Computed values

According to r²SCAN, Fe3Al2 [I41/amd] has a density of 5.92 g/cm3, a cohesive energy of 4.42 eV per atom and an electronic density of states at the Fermi level N(EF) of 0.429 per eV per atom.

At the r²SCAN level, Y3ScO6 [Ia-3] shows a density of 4.79 g/cm3, a decomposition energy (negative if stable) of 29 meV atom⁻¹ and a cohesive energy of 7.19 eV per atom.